Simulation summary

| Compound | Symmetry | System | Theory | Remark | Result |
|---|---|---|---|---|---|
| VS2 | - | 2D sheet | DFT-PBEsol | - | magnetization M 0.3 μB per atom |
| Co2Ni2Al3 | R-3m, #166 | - | PW91 | doubtful: it includes the strain energy of another functional's geometry | E_f -0.1 eV/atom |
| Na3CuO2 | Ibam, #72 | -0.8% (001) biaxial strain | DFT-PBEsol | - | strain energy 0.895 meV/atom; mean in-plane stress σ_∥ (positive = tensile) -1.042 GPa |
| HfMoCN | P-6 | - | PW91 | - | electronic density of states near the Fermi level (within about 0.4 eV) 0.318 states/eV per atom |